Computed values

Calculations on Lu2Ni2GaGe3 in Amm2 with r2SCAN, harmonic yield a lowest zone-center optical phonon frequency from r2SCAN (imaginary modes shown as negative) of 36 cm-1, a highest Γ-point phonon frequency without LO-TO splitting (r2SCAN) of 315 cm-1, a lowest r2SCAN vibrational frequency among modes that double the unit cell (negative for an imaginary mode) of 4 cm-1, a softest unstable phonon frequency calculated with the r2SCAN functional (negative, or 0 if there is none) of 0 cm-1, a maximum phonon energy ħω_max (r²SCAN) of 315 cm-1 and an average phonon frequency (r2SCAN) of 155 cm-1.